DFT-PBEsol gives the (110) surface of Y5Ir4In [P4/mmm] (9.4 Å film) (remark: doubtful) an average DOS within approximately ±0.2 eV of the Fermi level of 0.617 states/eV per atom.

optB88-vdW predicts that tetragonal RhRu₄Sc₅ [P4/mmm] has an average DOS within approximately ±0.2 eV of the Fermi level of 0.725 states/eV per atom.

BLYP predicts that a thin film exposing the (112̄0) face of IrCuS₂ (~14 Å thick, indexed on the ordered crystal's axes, outermost Ir replaced by Ti) has an average DOS within approximately ±0.2 eV of the Fermi level of 0.384 states/eV per atom.

DFT (r2SCAN) gives a tetragonal Zn₅PdPt₄(110) slab [P4/mmm] (6.0 Å thick film) (remark: doubtful) an average DOS within approximately ±0.2 eV of the Fermi level of 0.273 states/eV per atom.

N12 predicts that rhombohedral Al₂Cu₂Co₃ [R3m] has an average DOS within approximately ±0.2 eV of the Fermi level of 0.856 states/eV per atom, a spin polarization P close to the Fermi level of -53.27 % and a maximum atom-resolved spin moment of 1.613 μ_B.

MS0 predicts that the (0001) surface of Au3Ag [P63/mmc] (9.6 Å film) (remark: doubtful) has an average DOS within approximately ±0.2 eV of the Fermi level of 0.342 states/eV per atom.

OFR2 gives the (10-10) surface of CoAuCuSn3 [P-3m1] (10.6 Å film) an average DOS within approximately ±0.2 eV of the Fermi level of 0.621 states/eV per atom.

hybrid DFT (HSE06) gives the (100) surface of PdGeBi [C2/m] (17.5 Å film) an average DOS within approximately ±0.2 eV of the Fermi level of 0.316 states/eV per atom.

GAM predicts that a monoclinic Nb₁₀C₇(110) slab [C2/m] (9.7 Å thick film) has an average DOS within approximately ±0.2 eV of the Fermi level of 0.581 states/eV per atom.

DFT-PBEsol predicts that the (001) surface of NiTi [P21/m] (18.6 Å film) has an average DOS within approximately ±0.2 eV of the Fermi level of 0.782 states/eV per atom.

DFT-PBEsol predicts that tetragonal SnLaMg [I4/mmm] has an average DOS within approximately ±0.2 eV of the Fermi level of 0.536 states/eV per atom.

hybrid DFT (HSE06) predicts that a monoclinic InPdBa(001) slab [C2/m] (5.7 Å thick film) (remark: doubtful) has an average DOS within approximately ±0.2 eV of the Fermi level of 0.578 states/eV per atom.

SOGGA predicts that a two-dimensional crystal of orthorhombic ScGeTe₄ [Cmc2₁] (1L) has an average DOS within approximately ±0.2 eV of the Fermi level of 0.416 states/eV per atom.

DFT (r2SCAN) predicts that a thin film exposing the (001) face of Mo₂Nb₂Zr (~9 Å thick, indexed on the ordered crystal's axes, outermost Mo replaced by Cr) has an average DOS within approximately ±0.2 eV of the Fermi level of 0.901 states/eV per atom, a spin polarization P close to the Fermi level of -11.50 % and a maximum atom-resolved spin moment of 3.367 μ_B.

r²SCAN+rVV10 gives tetragonal Rh₂ScSi₂ [I4/mmm] an average DOS within approximately ±0.2 eV of the Fermi level of 0.399 states/eV per atom.

OFR2 predicts that BaPdGe2 [R-3m] has an average DOS within approximately ±0.2 eV of the Fermi level of 0.353 states/eV per atom and an average vF of 5.573 10⁵ m/s.

DFT (r2SCAN) gives a (110) film of TiTaMnIr (about 9 Å thick) (remark: doubtful) an average DOS within approximately ±0.2 eV of the Fermi level of 0.622 states/eV per atom, a spin polarization P close to the Fermi level of -30.11 % and a maximum atom-resolved spin moment of 2.406 μ_B.

DFT (r2SCAN) gives orthorhombic dihafnium nitride (Hf₂N) [Pnnm] an average DOS within approximately ±0.2 eV of the Fermi level of 0.387 states/eV per atom.

rVV10 gives a two-dimensional crystal of monoclinic MoWNbSe₆ [Cm] (2 ML) (remark: doubtful: the average over energy may be far from the value at the Fermi level itself, and can even change the other way) an average DOS within approximately ±0.2 eV of the Fermi level of 0.501 states/eV per atom.

hybrid DFT (HSE06) gives cubic IrRuSc₂ [Fm3̄m] an average DOS within approximately ±0.2 eV of the Fermi level of 0.379 states/eV per atom and an average vF of 8.987 10⁵ m/s.

DFT-PBEsol predicts that a tetragonal IrRuCaSi₂(100) slab [I4̄m2] (4.1 Å thick film) has an average DOS within approximately ±0.2 eV of the Fermi level of 0.708 states/eV per atom.

DFT (r2SCAN) gives a (010) film of Ba2Ag2Sn (about 13 Å thick (on the ordered crystal's own axes), with Zn for the outermost Ag) an average DOS within approximately ±0.2 eV of the Fermi level of 0.438 states/eV per atom.

DFT (r2SCAN) gives a tetragonal ZnRh₂Ir(100) slab [I4/mmm] (7.6 Å thick film) an average DOS within approximately ±0.2 eV of the Fermi level of 1.019 states/eV per atom.

WC predicts that a tetragonal InRh₅Ta₄(110) slab [P4/mmm] (4.1 Å thick film) has an average DOS within approximately ±0.2 eV of the Fermi level of 0.823 states/eV per atom.

DFT-PBEsol predicts that a thin film exposing the (101̄0) face of Ga₄MgSr (around 12 Å in thickness, indices relative to the ordered structure's axes) (remark: doubtful) has an average DOS within approximately ±0.2 eV of the Fermi level of 0.395 states/eV per atom.

vdW-DF2 gives a tetragonal CuTiSb(001) slab [I4/mmm] (20.1 Å thick film) an average DOS within approximately ±0.2 eV of the Fermi level of 0.852 states/eV per atom.

DFT (r2SCAN) gives a thin film exposing the (001) face of Sc₃GeS₂ (parent-cubic {110} orientation, thickness of about 11 Å, with replacement of the outermost scandium by aluminum) an average DOS within approximately ±0.2 eV of the Fermi level of 0.401 states/eV per atom.

DFT-PBEsol gives a tetragonal ZnPd₄Pt₄(110) slab [I4/mmm] (11.6 Å thick film) an average DOS within approximately ±0.2 eV of the Fermi level of 1.204 states/eV per atom.

hybrid DFT (HSE06) gives the (11-20) surface of Mg2BiN [R-3m] (4.9 Å film) (remark: doubtful) an average DOS within approximately ±0.2 eV of the Fermi level of 0.134 states/eV per atom.

optB88-vdW gives a monoclinic AuIrTi(100) slab [C2/m] (4.4 Å thick film) (remark: doubtful) an average DOS within approximately ±0.2 eV of the Fermi level of 0.586 states/eV per atom.

TM predicts that monoclinic AgSr₂ [C2/m] has an average DOS within approximately ±0.2 eV of the Fermi level of 0.791 states/eV per atom.

DFT-PBEsol gives an orthorhombic AlCo₃Mn₂(010) slab [Cmmm] (17.8 Å thick film) an average DOS within approximately ±0.2 eV of the Fermi level of 0.655 states/eV per atom, a spin polarization P close to the Fermi level of 38.81 % and a maximum atom-resolved spin moment of 3.012 μ_B.